Computed values

Q: What does PET-OMAD-S (machine-learned potential) give for Ag substituting for Pt (Ag_Pt) in cubic PtIrMo6 (Pm-3, no. 200) (on 1 of 4 sublattice sites)?
A: The ΔE_sub is 1.97 eV.

Task: estimate the MACE-MPA-0 (machine-learned potential) result for In substituting for C (In_C) in orthorhombic CSi7 (Pmm2, no. 25) (on 1 of 4 sublattice sites).
Answer: ΔE_sub -0.37 eV

Q: What does PBEsol+D3(BJ) give for Ge substituting for Al (Ge_Al) (6-fold site) in monoclinic Al2Ga2SiO8 (Cm, no. 8) (on 1 of 4 sublattice sites) (remark: doubtful: it includes the strain energy of another functional's geometry)?
A: The ΔE_sub is 5.77 eV.

Task: estimate the DFT (r2SCAN) result for Sn substituting for Nb in Ta2NbC3 (P-3m1) (1 in 4).
Answer: ΔE_sub 5.79 eV

Q: What does DFT (PBEsol) give for Ga substituting for Ge (Ga_Ge) (next to 5 Ge and 5 W) in orthorhombic WGeSi (Amm2, no. 38) (on 1 of 8 sublattice sites)?
A: The ΔE_sub is -0.22 eV.

Q: What does DFT (PBEsol) give for Sb substituting for Si (site 1 of 4) in SnSi4C5 (P3m1) (1 in 16) (remark: doubtful)?
A: The ΔE_sub is 3.69 eV.

Q: What does PBEsol+D3 give for Br substituting for Se (Br_Se) (next to 1 Hg and 3 Mg) in hexagonal ordered Hg0.5Mg0.5Se (P6_3mc, no. 186) (on 1 of 16 sublattice sites) (remark: doubtful: it includes the strain energy of another functional's geometry)?
A: The ΔE_sub is 0.42 eV.

Q: What does MACE-MPA-0 (machine-learned potential) give for Pb substituting for In (site 1 of 2) in InGaP2 (P3m1) (1 in 8)?
A: The ΔE_sub is 1.29 eV.